Simulation summary

Compound & Symmetry & Case & Functional & Remark & Result \\
\hline
atomic B adsorbed on Ru(0001) precovered with 23.9 B per nm² & - & 1.59 nm² cell & optB88-vdW//rev-vdW-DF2 & the same calculation in rev-vdW-DF2 missed its lab check on clean surfaces; the search may have missed a lower arrangement of the layer & formation energy (against BH3(g) and H2(g)) -1.13 eV \\
rock-salt magnesia & - & substitutional Mn impurity at the Mg site, charge +2, spin 3/2, about Oh symmetry, nucleus: O with 1 Mn at 1.93 Å and 5 Mg at 2.13 to 2.34 Å, 1.93 Å from the atom with the most spin, mean of 6 alike & hybrid DFT (HSE06) & - & principal ¹⁷O hyperfine value (smallest in size) -4.11 MHz; principal ¹⁷O hyperfine value (middle in size) -4.11 MHz; principal ¹⁷O hyperfine value (largest in size) 6.66 MHz; core-polarization part of the isotropic ¹⁷O hyperfine coupling -0.48 MHz \\
C-type lanthana & - & Ta interstitial & DFT (r2SCAN) & - & distance from the Ta atom to its nearest neighbour, O (charge +5) 2.00 Å; distance from the Ta atom to its nearest neighbour, O (charge +4) 2.01 Å; distance from the Ta atom to its nearest neighbour, O (charge +3) 2.14 Å; distance from the Ta atom to its nearest neighbour, O (charge +2) 2.25 Å; distance from the Ta atom to its nearest neighbour, O (charge +1) 2.27 Å; distance from the Ta atom to its nearest neighbour, O (charge 0) 2.31 Å \\
zinc-blende SiGe & - & vanadium interstitial, an ordered alloy, charge +2, spin 3/2, about Td symmetry, nucleus: Si with 4 Ge at 2.39 to 2.40 Å, 4.62 Å from the atom with the most spin, mean of 12 alike & r2SCAN on HSE06 geometries & - & net spin on the atom (in its Voronoi cell) -0.003 electrons \\
ZnInGaO$_4$ (indium gallium zinc oxide) & R3m, no. 160 & ordered structural model, O site with 3 Ga and 1 Zn nearest neighbors & DFT (r2SCAN) & - & on-site force constant of O (intermediate direction) 18.9 eV/Å²; on-site force constant of O (stiffest direction) 18.9 eV/Å² \\
reaction Rh(C2H4)2(acac)* → Rh(C2H4)(acac)* + C2H4* on Rh(211) precovered with 7.9 NH per nm² & - & 1.78 nm² cell, acac: acetylacetonate & rev-vdW-DF2 & a lower path, on which other bonds change too, may exist & Rh-C distance in the transition state (breaking bond) 3.09 Å; magnitude of the transition state's imaginary frequency (rigid slab) 81 cm-1; net Bader charge on the adsorbate in the transition state -0.20 e; zero-point correction to the forward barrier -0.09 eV \\
HfZrO$_4$ (HZO) & Pc, no. 7 & pair made of a substitutional C impurity at the O site and a substitutional Ga impurity at the Hf site, polar orthorhombic phase, Hf and Zr in alternate (001) planes, charge +3, at a 3-fold site of O, C1 symmetry, local vibrational mode: the 2nd highest of 4 & RPBE at r2SCAN's lattice & its lab check passed, but had no case like this; the structure may be metastable in r2SCAN & harmonic wavenumber 923 cm-1 \\
strontium- and silicon-codoped wurtzite AlN, with 12.5% and 12.5% of cation sites occupied, respectively & - & zero pressure, single Al$_{36}$Sr$_6$Si$_6$N$_{48}$ SQS realization, lowest switching path found with all atoms free to move independently, 48 f.u. & DFT-PBEsol & not checked against measurements & switching barrier 58.5 meV per formula unit \\